Ru2Pt2PdMn2Ni (C2/m) was studied in PET-OMat-S (machine-learned potential), where its frequency of the lowest Γ-point optical mode (negative values denote imaginary frequencies) equals 56.34 cm^-1.
CrSi (P2_13) (+3% biaxial strain in the (111) plane) was studied in BEEF-vdW, where its strain energy equals 25.47 meV/atom and its mean in-plane stress (negative in compression) equals 10.65 GPa.